DFT results

BEEF-vdW on rev-vdW-DF2 geometries predicts that an ordered monolayer of the thiol C18H38S (R-SH → RS* + ½ H2, R = octadecyl) on bare Re(0001) surface (5.08 molecules per square nanometre, with 1 in the computational cell) (remark: this kind of calculation missed its lab check; such changes were mostly too negative) has a Φ_coated − Φ_uncoated of -1.65 eV.
RPBE ΔSCF on r2SCAN+rVV10 geometries predicts that a surface Si atom (bonded to Si and 4 Ti, and to Ti of the adsorbate; level with the adsorbate-free surface's top heavy atom; one of 2 alike) beside intact adsorbed Ti(NMe2)4 on clean C54 TiSi₂(001) surface (coverage 0.64 × 10¹⁴ cm⁻²) (remark: its lab check passed, but had no case like this; the thin slab distorts; the surface is metastable, as it has a lower form; partly dissociated, with a bond stretched by over 18%) has a Si 2p3/2 core-level binding energy (CLBE, Fermi-level reference, aligned to one measured peak) of 99.08 eV and a binding energy offset of the silicon 2p3/2 photoemission peak from the substrate's own peak of 0.01 eV.
PBEsol predicts that the band of the symmetric N-H stretch of weakly hydrogen-bonded NH2 bonded to Si (3 modes per cell) at the reacting site before the step N-H* + RuCp2 → N-Ru(C5H5)* + CpH on β-Si₃N₄(0001) with NH₂ and NH coverages of 6.0 and 6.0 nm⁻² (in-plane cell area of 1.5 nm²) has a mean bond distance of the stretching bonds of 1.023 Å.
HSE06-D3(BJ)//r2SCAN+rVV10 gives the reaction WF6 → WF5* + F* (dissociative adsorption) on bare m-WO₃(001) (A = 1.08 nm² per surface cell) (remark: r2SCAN+rVV10 missed its lab check on barriers) an activation energy from the adsorbed state of 0.75 eV, a TS energy vs. separated reactants of 0.07 eV, a ΔE‡_rev of 0.38 eV and an overall activation energy, largest rise from any state to a later one of 0.75 eV.